{"compound": "amorphous InGaZnO4 of low density (4.75 g/cm³)", "system": "Zn atom (bonded to 4 O; 3.88 Å from the defect) at an O vacancy holding two H (charge 0; as two H on metals; the missing O was bonded to 1 Ga and 2 Zn; nearest metals Ga at 1.8 Å, Zn at 2.0 Å, Zn at 2.8 Å, In at 2.9 Å and Ga at 3.7 Å)", "method": "r2SCAN", "remark": "not checked against measurements; a learned potential made the glass; with the core hole its sign may differ", "initial-state zinc 1s core-electron binding energy minus its mean value in the film without defects [eV]": -0.24, "ΔEB(Zn 1s, initial state) with respect to the same site in the defect-free cell [eV]": 0.01}
{"compound": "a-In-Zn-O (cation ratio In:Zn = 1:5)", "system": "Zn atom (bonded to 4 O; 2.94 Å from the defect) at an O vacancy (charge +2; the missing O was bonded to 4 Zn; nearest metals Zn at 1.9 Å, Zn at 2.0 Å, Zn at 2.1 Å, Zn at 2.5 Å and Zn at 2.9 Å)", "method": "r2SCAN", "remark": "not checked against measurements; a learned potential made the glass; without the cell's charged background, about 0.2 eV higher per unit of positive charge; with the core hole its sign may differ", "initial-state zinc 1s core-electron binding energy minus its mean value in the film without defects [eV]": 0.16, "ΔEB(Zn 1s, initial state) with respect to the same site in the defect-free cell [eV]": 0.14}